First-principles data

compound	symmetry	system	expt.	functional	remark	result
antipolar orthorhombic hafnia	-	+3% shear, axes [001] and [010]	unstrained HfO2 (phase not stated): smallest direct gap 5.9 eV	AK13	-	computed minimum vertical band gap 5.278 eV
Al2Mg3P4	C2/c, #15	-	-	PET-OMat-S (machine-learned potential)	-	ΔH_f -0.59 eV/atom
LaPS	Pnma, #62	uniaxial strain ∥ [100]: -1.5%	-	DFT-PBEsol	-	strain energy per atom 2.307 meV atom⁻¹; longitudinal stress in uniaxial tension (+) or compression (−) -2.194 GPa
Sn9Si7	P3m1, #156	+1.5% biaxial strain in (0001), no Poisson relaxation	-	MACE-MPA-0 (machine-learned potential)	-	strain energy per atom 4.717 meV atom⁻¹; mean in-plane stress σ_∥ (positive = tensile) 1.703 GPa
Al6Fe5	Immm, #71	(010)-plane biaxial strain: +0.5%	-	DFT-PBEsol	-	magnetic moment 0.39 μB/atom
Chevrel-phase Mo3S4	-	pressure: 9 GPa	Mo3S4 (Mo6PbS8 type, R-3) at ambient pressure: band gap 0 eV (a metal, no gap)	DFT-r2SCAN	-	computed VBM–CBM gap 0.00 eV
MgCd3Zn2S6	P3m1	-	-	PET-OMAD-S+D3(BJ) (machine-learned potential)	-	V/N 21.8 A^3/atom
InScY6N8	P2/m, #10	uniaxial strain ∥ [100]: -1.6%	-	DFT-r2SCAN	-	longest Sc bond length in the first coordination shell 2.344 Å; mean ε_trans 0.367 %
Ti2Nb3CrN6	P3m1	-	-	OFR2	-	computed VBM–CBM gap 0.00 eV
Al2Hf5N3	R-3m, #166	uniaxial strain ∥ [11-20]: +1%	-	DFT-PBEsol	-	electronic DOS in a window of about ±0.2 eV centered on the Fermi energy 0.344 states/eV per atom; strain energy per atom 1.334 meV atom⁻¹; longitudinal stress in uniaxial tension (+) or compression (−) 2.951 GPa
PdY	Cmcm, #63	at the lattice parameters of YCu	-	DFT-r2SCAN	-	electronic DOS in a window of about ±0.2 eV centered on the Fermi energy 0.643 states/eV per atom; average Fermi velocity 4.997 10⁵ m/s; G_H 30.63 GPa; VRH Young's modulus 83.67 GPa; Voigt-Reuss-Hill Poisson ratio ν_VRH 0.366; polycrystalline longitudinal elastic wave velocity v_l 4.382 km s⁻¹
cubic perovskite NpBaO3	-	-	-	DFT-HSE06	-	V/N 17.1 A^3/atom
InAuAgBa2	Imm2, #44	uniaxial strain ∥ [010]: +1.2%	-	vdW-DF2	doubtful: it relaxed to a cell whose proportions differ from the given one's by over 8%	electronic DOS in a window of about ±0.2 eV centered on the Fermi energy 0.778 states/eV per atom; strain energy per atom 0.400 meV atom⁻¹; longitudinal stress in uniaxial tension (+) or compression (−) 0.315 GPa
Cd2Sn2STe3	P4mm	on the lattice of Pb2Sn2STe3	-	DFT-r2SCAN	-	computed VBM–CBM gap 0.00 eV
Zn2Be2STe3	R3m, #160	-	-	DFT-PBEsol	-	lowest ω_opt(Γ) (< 0 if imaginary) 41.49 cm^-1
TaNbWRu3	P4mm	-	-	revTPSS	doubtful: it includes the strain energy of another functional's geometry	ΔH_f -0.07 eV/atom